Q: What does r2SCAN give for Y2Ni3RuGa4 (space group P-4m2)?
A: The number of electrons in occupied 4d states per Y atom is 2.0, the occupied Y 4d band center relative to the Fermi level is -2.61 eV, the number of electrons in occupied 3d states per Ni atom is 8.9, the occupied Ni 3d band center relative to the Fermi level is -1.90 eV, the number of electrons in occupied 4d states per Ru atom is 7.5 and the occupied Ru 4d band center relative to the Fermi level is -2.08 eV.

Q: What does r2SCAN give for Rh₄Ni₂Sc₂B (space group I4/mmm)?
A: The number of electrons in occupied 2p states per B atom is 2.5 and the occupied B 2p band center relative to the Fermi level is -4.59 eV.

Task: estimate the r2SCAN result for Hf2Zr3Rh3 (space group Immm).
Answer: number of electrons in occupied 5d states per Hf atom 3.1, occupied Hf 5d band center relative to the Fermi level -2.06 eV, number of electrons in occupied 4d states per Zr atom 2.9, occupied Zr 4d band center relative to the Fermi level -2.70 eV, number of electrons in occupied 4d states per Rh atom 8.3 and occupied Rh 4d band center relative to the Fermi level -3.28 eV

Q: What does r2SCAN give for Nb₂TiZnPb₄O₁₂ (space group Pm)?
A: The number of electrons in occupied 6s states per Pb atom is 1.8, the occupied Pb 6s band centre relative to the VBM is -6.41 eV, the number of electrons in occupied 6p states per Pb atom is 0.9, the occupied Pb 6p band centre relative to the VBM is -4.02 eV, the number of electrons in occupied 3d states per Zn atom is 9.9 and the occupied Zn 3d band centre relative to the VBM is -5.25 eV.

Q: What does r2SCAN give for ordered Mn₂NiGe₀.₅Si₀.₅ (space group P-4m2)?
A: The number of electrons in occupied 4p states per Ge atom is 3.5, the occupied Ge 4p band center relative to the Fermi level is -4.37 eV, the number of electrons in occupied 3p states per Si atom is 3.4 and the occupied Si 3p band center relative to the Fermi level is -4.56 eV.

Q: What does r2SCAN+rVV10 give for Au3(AsF6)2F6 (space group P21/c)?
A: The number of electrons in occupied 2p states per F atom is 5.5 and the occupied F 2p band centre relative to the VBM is -3.58 eV.

Q: What does r2SCAN give for La2ScRh4Sb3 (space group P-4m2)?
A: The number of electrons in occupied 4d states per Rh atom is 8.5, the occupied Rh 4d band center relative to the Fermi level is -2.62 eV, the number of electrons in occupied 5s states per Sb atom is 1.5, the occupied Sb 5s band center relative to the Fermi level is -10.27 eV, the number of electrons in occupied 5p states per Sb atom is 3.4 and the occupied Sb 5p band center relative to the Fermi level is -3.78 eV.

Task: estimate the r2SCAN result for Cu₄ZrYSi₄ (space group P4/mmm).
Answer: number of electrons in occupied 4d states per Y atom 2.4, occupied Y 4d band center relative to the Fermi level -3.15 eV, number of electrons in occupied 4d states per Zr atom 3.2, occupied Zr 4d band center relative to the Fermi level -2.80 eV, number of electrons in occupied 3d states per Cu atom 9.7 and occupied Cu 3d band center relative to the Fermi level -4.27 eV

Task: estimate the r2SCAN result for BeCl2 (space group I41/acd).
Answer: number of electrons in occupied 3p states per Cl atom 5.3 and occupied Cl 3p band centre relative to the VBM -1.54 eV

Q: What does r2SCAN give for LiCa2RuO6 (space group P21/c)?
A: The number of electrons in occupied 4d states per Ru atom is 5.3, the occupied Ru 4d band center relative to the Fermi level is -5.68 eV, the number of electrons in occupied 2p states per O atom is 5.0 and the occupied O 2p band center relative to the Fermi level is -2.66 eV.

Task: estimate the r2SCAN result for FrGa(SeO4)2 (space group C2/m).
Answer: number of electrons in occupied 4s states per Ga atom 0.5, occupied Ga 4s band centre relative to the VBM -7.24 eV, number of electrons in occupied 4p states per Ga atom 0.8, occupied Ga 4p band centre relative to the VBM -5.27 eV, number of electrons in occupied 4p states per Se atom 1.4 and occupied Se 4p band centre relative to the VBM -5.33 eV

Task: estimate the r2SCAN+rVV10 result for C4H7I2NS2 (space group Cc).
Answer: number of electrons in occupied 2p states per C atom 2.8, occupied C 2p band centre relative to the VBM -5.53 eV, number of electrons in occupied 1s states per H atom 0.7, occupied H 1s band centre relative to the VBM -5.55 eV, number of electrons in occupied 2p states per N atom 3.0 and occupied N 2p band centre relative to the VBM -5.50 eV